Computed values

With HSE06, we obtain for TaIr [I4_1/amd, #141] (remark: doubtful: it includes the strain energy of another functional's geometry) a formation energy of -0.66 eV/atom.